We ran HSE06 with spin-orbit coupling on rhombohedral FrPbF3 [R3m, #160] and found that its coefficient of the k-linear term in the conduction-band-edge spin splitting calculated with HSE06 is 1.59 eV Å, its overall single-axis fraction of the CBM spin texture (HSE06) is 50 %, its difference between the minimum direct gap and the fundamental gap (HSE06+SOC) is 0.02 eV, its overall weight of one spin axis in the VB-edge spin texture with the HSE06 hybrid functional is 50 %, its HSE06 VBM valley splitting is 0.000 meV and its Rashba-like share of the spin pattern at the bottom of the conduction band (HSE06 hybrid functional) is 100 %. When LiPbAt3 [P3m1] is calculated with HSE06 with spin-orbit coupling, the coefficient of the k-linear term in the conduction-band-edge spin splitting calculated with HSE06 is 0.11 eV Å, the overall single-axis fraction of the CBM spin texture (HSE06) is 50 %, the difference between the minimum direct gap and the fundamental gap (HSE06+SOC) is 0.00 eV, the overall weight of one spin axis in the VB-edge spin texture with the HSE06 hybrid functional is 50 %, the HSE06 VBM valley splitting is 0.000 meV and the Rashba-like share of the spin pattern at the bottom of the conduction band (HSE06 hybrid functional) is 100 %. We ran HSE06 with spin-orbit coupling on orthorhombic KHgI3 [Pna2_1, #33] and found that its coefficient of the k-linear term in the conduction-band-edge spin splitting calculated with HSE06 is 0.17 eV Å, its overall single-axis fraction of the CBM spin texture (HSE06) is 97 %, its difference between the minimum direct gap and the fundamental gap (HSE06+SOC) is 0.00 eV, its overall weight of one spin axis in the VB-edge spin texture with the HSE06 hybrid functional is 58 % and its HSE06 VBM valley splitting is 0.000 meV. We ran HSE06 with spin-orbit coupling on trigonal Pb3AsF3 [P3m1, #156] and found that its coefficient of the k-linear term in the conduction-band-edge spin splitting calculated with HSE06 is 0.69 eV Å, its overall single-axis fraction of the CBM spin texture (HSE06) is 50 %, its difference between the minimum direct gap and the fundamental gap (HSE06+SOC) is 0.26 eV, its overall weight of one spin axis in the VB-edge spin texture with the HSE06 hybrid functional is 50 %, its HSE06 VBM valley splitting is 0.000 meV and its Rashba-like share of the spin pattern at the bottom of the conduction band (HSE06 hybrid functional) is 48 %. When orthorhombic KNaSrHgSbAs [Pmc2_1, #26] is calculated with HSE06 with spin-orbit coupling, the coefficient of the k-linear term in the conduction-band-edge spin splitting calculated with HSE06 is 1.09 eV Å, the overall single-axis fraction of the CBM spin texture (HSE06) is 77 %, the difference between the minimum direct gap and the fundamental gap (HSE06+SOC) is 0.00 eV, the overall weight of one spin axis in the VB-edge spin texture with the HSE06 hybrid functional is 93 % and the HSE06 VBM valley splitting is 0.000 meV. When RbPbF3 [R3c] is calculated with HSE06 with spin-orbit coupling, the coefficient of the k-linear term in the conduction-band-edge spin splitting calculated with HSE06 is 1.35 eV Å, the overall single-axis fraction of the CBM spin texture (HSE06) is 50 %, the difference between the minimum direct gap and the fundamental gap (HSE06+SOC) is 0.04 eV, the overall weight of one spin axis in the VB-edge spin texture with the HSE06 hybrid functional is 50 %, the HSE06 VBM valley splitting is 0.000 meV and the Rashba-like share of the spin pattern at the bottom of the conduction band (HSE06 hybrid functional) is 100 %. When trigonal (NH4)2BiTeF3 [P3m1, #156] is calculated with HSE06 with spin-orbit coupling, the coefficient of the k-linear term in the conduction-band-edge spin splitting calculated with HSE06 is 0.23 eV Å, the overall single-axis fraction of the CBM spin texture (HSE06) is 50 %, the difference between the minimum direct gap and the fundamental gap (HSE06+SOC) is 0.00 eV, the HSE06 VBM valley splitting is 0.000 meV, the Rashba-like share of the spin pattern at the bottom of the conduction band (HSE06 hybrid functional) is 100 % and the Rashba-like share of the spin pattern at the top of the valence band (HSE06 hybrid functional) is 0.00 %. We ran HSE06 with spin-orbit coupling on triclinic PbC2NH8I2Br [P1, #1] and found that its coefficient of the k-linear term in the conduction-band-edge spin splitting calculated with HSE06 is 2.15 eV Å, its overall single-axis fraction of the CBM spin texture (HSE06) is 50 %, its difference between the minimum direct gap and the fundamental gap (HSE06+SOC) is 0.01 eV, its overall weight of one spin axis in the VB-edge spin texture with the HSE06 hybrid functional is 73 %, its HSE06 VBM valley splitting is 0.000 meV and its Rashba-like share of the spin pattern at the bottom of the conduction band (HSE06 hybrid functional) is 52 %.